Simulation summary

Ca3Ag2Zn7 in R-3m by SevenNet-0 (machine-learned potential) -> lowest ω<sub>opt</sub>(Γ) (< 0 if imaginary) 47.35 cm⁻¹
Y<sub>4</sub>TaN<sub>5</sub> in I4, no. 79 by PBEsol -> lowest ω<sub>opt</sub>(Γ) (< 0 if imaginary) 150.4 cm⁻¹
Sc<sub>6</sub>O<sub>5</sub> in C2/m, no. 12 by PBEsol -> lowest ω<sub>opt</sub>(Γ) (< 0 if imaginary) 197.8 cm⁻¹
TiV<sub>2</sub>C<sub>2</sub> in R-3m, no. 166 by PBEsol -> lowest ω<sub>opt</sub>(Γ) (< 0 if imaginary) 164.6 cm⁻¹
LuBiO<sub>3</sub> in Pnma, no. 62 by SevenNet-0+D3(BJ) (machine-learned potential) -> lowest ω<sub>opt</sub>(Γ) (< 0 if imaginary) 52.65 cm⁻¹
Sc<sub>4</sub>FeGa in C2/c, no. 15 by PBEsol -> lowest ω<sub>opt</sub>(Γ) (< 0 if imaginary) 79.00 cm⁻¹
magnesium bismuthide (Mg<sub>3</sub>Bi<sub>2</sub>) in R-3c, no. 167 by PBEsol -> lowest ω<sub>opt</sub>(Γ) (< 0 if imaginary) 33.97 cm⁻¹
K<sub>2</sub>SnBr<sub>4</sub> in C2/m, no. 12 by PBEsol -> lowest ω<sub>opt</sub>(Γ) (< 0 if imaginary) 42.77 cm⁻¹
CsTlZn<sub>2</sub>Sb<sub>2</sub> in P-3m1, no. 164 by PET-OMat-S (machine-learned potential) -> lowest ω<sub>opt</sub>(Γ) (< 0 if imaginary) 31.56 cm⁻¹
Sb<sub>4</sub>STe<sub>5</sub> in C2/m, no. 12 by PET-MAD-S 1.6+D3(BJ) (machine-learned potential) -> lowest ω<sub>opt</sub>(Γ) (< 0 if imaginary) -42.08 cm⁻¹
RbLi2InCl6 in R-3 by PET-OMAD-S+D3(BJ) (machine-learned potential) -> lowest ω<sub>opt</sub>(Γ) (< 0 if imaginary) 51.44 cm⁻¹
Na2PdCl6 in R-3 by SevenNet-0+D3(BJ) (machine-learned potential) -> lowest ω<sub>opt</sub>(Γ) (< 0 if imaginary) 45.89 cm⁻¹